| Crystal | System | Theory | Remark | Binding energy per atom against isolated adatoms (positive if bound) [eV] | Energy to detach one atom as an isolated adatom [eV] | Energy per atom relative to the bulk metal [eV] | Binding energy per atom against free atoms (positive if bound) [eV] |
|---|---|---|---|---|---|---|---|
| a 2-atom Mg cluster on W(110) | lowest form found, unreacted with the surface | r2SCAN+rVV10 | this method missed its lab check | 0.01 | 0.03 | -0.63 | 2.45 |